DFT results

Si (Fd-3m), cleavage through a sheet of Ge on Si sites in the (100) plane, 1.69 Ge per nm² or 1 per 4 primitive cells of the plane, neutral cell, cut between atomic planes 1.36 Å apart; DFT-r2SCAN (remark: on a k-mesh that may miss the band edges); calculated band-gap energy at an unrelaxed cleavage opening of 0.25 Å 0.49 eV; calculated band-gap energy at an unrelaxed cleavage opening of 0.45 Å 0.09 eV; calculated band-gap energy at an unrelaxed cleavage opening of 0.58 Å 0.00 eV; calculated band-gap energy at an unrelaxed cleavage opening of 0.65 Å 0.00 eV; calculated band-gap energy at an unrelaxed cleavage opening of 0.9 Å 0.00 eV; calculated band-gap energy at an unrelaxed cleavage opening of 1.4 Å 0.00 eV
(120) TB in monoclinic HfO₂; DFT-HSE06 (remark: from thin grains and few k-points, so it can be tenths of an eV off; the two grains' band edges are offset, which narrows the gap; a lower structure may exist); calculated energy gap E_g 5.62 eV; highest occupied level relative to the bulk VBM -0.09 eV; lowest unoccupied level measured from the bulk CBM -0.11 eV